Computed values

We ran r2SCAN+rVV10 on clean 4H-SiC(112̄0) after uptake of 0.9 HF/nm² (surface area of 1.07 nm² per cell) (remark: from a provisional projection) and found that its mean ICOHP of the intact back bonds to C before the modification (surface Si bonded to 1 F of the added atoms) is -8.46 eV and its mean ICOHP of the intact back bonds to C after the modification (surface Si bonded to 1 F of the added atoms) is -7.41 eV.